Calculated properties

* Ga2BAs3 in #119, neutral Ga vacancy defect, periodic cell with 54 atoms: TASK theoretical maximum bandgap in the neighbourhood of the Fermi energy 0.896 eV, theoretical gap between the highest occupied and lowest unoccupied levels 0.000 eV
* Mo2ZnMgO8 in #3, Ta atom occupying a Mo lattice site (site 1 of 2), 1-in-4 replacement: DFT-PBEsol total magnetization of the cell 0.999 μ_B, maximum local spin moment 0.097 μ_B
* GaInSSe in #31, neutral S vacancy defect, periodic cell with 32 atoms: DFT-HSE06 theoretical maximum bandgap in the neighbourhood of the Fermi energy 0.984 eV, theoretical gap between the highest occupied and lowest unoccupied levels 0.984 eV
* GeSnSiC3 in #1: DFT-HSE06 directionally averaged hole effective mass (harmonic mean) 0.414 m_e
* TaRuCoZn in F-43m, Fe substituting for Ru, 1 in 8: r²SCAN+rVV10 energy of substitution 1.02 eV
* ZnCd3SSe3 in #38, neutral Se vacancy defect (next to 2 Cd and 2 Zn), 32-atom host supercell, chemical potentials taken from the elemental phases: DFT-r2SCAN formation energy E_f 3.37 eV
* ZnAuYLa in #99: PET-MAD-S 1.6 (machine-learned potential) (remark: without LO-TO splitting) highest optical phonon frequency at Γ 150 cm-1
* Cu4Ag2O7F in #5, well-separated dopants: DFT-HSE06 (remark: doubtful: it includes the strain energy of another functional's geometry) defect pairing energy (negative when pairing is favourable) -0.276 eV
* PtPdSi2 in P21/m: PET-MAD-S 1.6 (machine-learned potential) formation energy from the elements -0.61 eV/atom
* PdMnS2 in #166: DFT-r2SCAN (remark: doubtful: it relaxed to a cell whose proportions differ from the given one's by over 8%) D(E) averaged from about 0.2 eV below to about 0.2 eV above EF 0.377 states/eV per atom, mean Fermi velocity ⟨vF⟩ 3.385 10⁵ m/s, DOS spin polarization near EF 26.18 %, maximum local spin moment 3.323 μ_B
* enargite-type Cu3SbS4, Ti atom occupying a Sb lattice site, 1-in-4 replacement: DFT-PBEsol D(E) averaged from about 0.4 eV below to about 0.4 eV above EF 0.358 states/eV per atom
* Au2RbCs3P2 in #6, neutral antisite Au on the Cs sublattice (site 1 of 3), 32-atom host supercell, chemical potentials taken from the elemental phases: WC (remark: doubtful: it includes the strain energy of another functional's geometry) formation energy E_f 0.58 eV
* CaMg2ZnN in P4/mmm: PET-MAD-S 1.6 (machine-learned potential) bulk modulus B0 66 GPa
* ordered CdSe0.125Te0.875 in #160: DFT-HSE06 theoretical maximum bandgap in the neighbourhood of the Fermi energy 1.262 eV, theoretical gap between the highest occupied and lowest unoccupied levels 1.262 eV
* ZnBeSe2 in #26: r²SCAN+D3(BJ) atomic volume 19.5 Å^3/atom
* Mo5V3N8 in #164: DFT-r2SCAN length of lattice vector a 5.627 Å, lattice parameter c 5.520 Å